According to r²SCAN, Ta4Fe4Si7 (I4/mmm) has a resistivity times mean free path along worst axis of 26.0 ×10⁻¹⁶ Ω m².
At the r²SCAN level, Ag3 La4 Pt1 (P4/mmm, No. 123) shows a resistivity times mean free path along worst axis of 16.3 ×10⁻¹⁶ Ω m².
At the r²SCAN level, Ni1 Sr1 Zn1 (P-6m2, No. 187) shows a resistivity times mean free path along worst axis of 21.8 ×10⁻¹⁶ Ω m².
At the r2SCAN+rVV10 level, As3 Se2 (R-3m, No. 166) shows a resistivity times mean free path along worst axis of 29.7 ×10⁻¹⁶ Ω m².
According to r²SCAN, B2 Ca1 Ir3 (P6/mmm, No. 191) has a resistivity times mean free path along worst axis of 21.9 ×10⁻¹⁶ Ω m².
At the r²SCAN level, Y5Ru2Ga (I4/mcm) shows a resistivity times mean free path along worst axis of 26.8 ×10⁻¹⁶ Ω m² and a spin polarisation of current of -5 %.
According to r²SCAN, Al1 La2 Ni2 (C2/c, No. 15) has a resistivity times mean free path along worst axis of 23.6 ×10⁻¹⁶ Ω m².
At the r²SCAN level, Ca7 Li5 Sn11 (Cmcm, No. 63) shows a resistivity times mean free path along worst axis of 439 ×10⁻¹⁶ Ω m².
According to r²SCAN, Cu1 Rh5 Sc6 (Immm, No. 71) has a resistivity times mean free path along worst axis of 20.1 ×10⁻¹⁶ Ω m².
According to r²SCAN, Cu4In (I4/m) has a resistivity times mean free path along worst axis of 7.40 ×10⁻¹⁶ Ω m².
At the r2SCAN+rVV10 level, Mn1 Pt1 Te4 (C2/m, No. 12) shows a resistivity times mean free path along worst axis of 39.2 ×10⁻¹⁶ Ω m².
According to r²SCAN, Cu2 Ga1 Ni9 (P4/mmm, No. 123) has a resistivity times mean free path along worst axis of 9.76 ×10⁻¹⁶ Ω m² and a spin polarisation of current of 48 %.
At the r²SCAN level, Mg6FeGa2 (P-62m) shows a resistivity times mean free path along worst axis of 22.1 ×10⁻¹⁶ Ω m².
At the r²SCAN level, In3 La12 Zr1 (P4/mmm, No. 123) shows a resistivity times mean free path along worst axis of 32.3 ×10⁻¹⁶ Ω m² and a spin polarisation of current of 3 %.
According to r²SCAN, Ge1 La2 Pd2 Sb1 (P-6m2, No. 187) has a resistivity times mean free path along worst axis of 104 ×10⁻¹⁶ Ω m².
According to r²SCAN, Ba2 In6 Ir1 (P-3m1, No. 164) has a resistivity times mean free path along worst axis of 25.9 ×10⁻¹⁶ Ω m².
At the r²SCAN level, TiVH4 (P4/mmm) shows a resistivity times mean free path along worst axis of 28.3 ×10⁻¹⁶ Ω m² and a spin polarisation of current of 25 %.
According to r²SCAN, Cu1 Pt1 Ta2 (Pmm2, No. 25) has a resistivity times mean free path along worst axis of 30.2 ×10⁻¹⁶ Ω m².
At the r2SCAN+rVV10 level, In1 Te5 Y6 (C2/m, No. 12) shows a resistivity times mean free path along worst axis of 22.8 ×10⁻¹⁶ Ω m².
At the r2SCAN+rVV10 level, SrC (C2/m) shows a resistivity times mean free path along worst axis of 108 ×10⁻¹⁶ Ω m².
According to r2SCAN+rVV10, Cu2 In1 S1 Te2 (Cc, No. 9) has a resistivity times mean free path along worst axis of 33.8 ×10⁻¹⁶ Ω m².
At the r2SCAN+rVV10 level, MnIrSb6 (C2/m) shows a resistivity times mean free path along worst axis of 48.3 ×10⁻¹⁶ Ω m².
According to r²SCAN, CaMg3Zn3 (P63/m) has a resistivity times mean free path along worst axis of 17.2 ×10⁻¹⁶ Ω m².
At the r²SCAN level, La4Au2O (Cmce) shows a resistivity times mean free path along worst axis of 56.4 ×10⁻¹⁶ Ω m².
At the r²SCAN level, Ni2 Pt2 V1 (C2/c, No. 15) shows a resistivity times mean free path along worst axis of 16.7 ×10⁻¹⁶ Ω m² and a spin polarisation of current of 9 %.
According to r²SCAN, Cu2 Si4 Zr3 (C2/m, No. 12) has a resistivity times mean free path along worst axis of 38.5 ×10⁻¹⁶ Ω m².
At the r²SCAN level, As1 Pd5 Zr1 (P4/mmm, No. 123) shows a resistivity times mean free path along worst axis of 33.9 ×10⁻¹⁶ Ω m².
At the r²SCAN level, Ge3 La2 Ni4 Sn1 (P-4m2, No. 115) shows a resistivity times mean free path along worst axis of 19.7 ×10⁻¹⁶ Ω m².
According to r²SCAN, Mg1 Pd1 Sc2 (P4/mmm, No. 123) has a resistivity times mean free path along worst axis of 17.0 ×10⁻¹⁶ Ω m².
According to r²SCAN, Ir2 Mo1 Ni8 (P-1, No. 2) has a resistivity times mean free path along worst axis of 15.1 ×10⁻¹⁶ Ω m² and a spin polarisation of current of 2 %.
At the r²SCAN level, Ag3 Ga1 Mg2 (P2/m, No. 10) shows a resistivity times mean free path along worst axis of 13.9 ×10⁻¹⁶ Ω m².
At the r²SCAN level, Ag2 O4 Pt1 (C2/m, No. 12) shows a resistivity times mean free path along worst axis of 196 ×10⁻¹⁶ Ω m² and a spin polarisation of current of -99 %.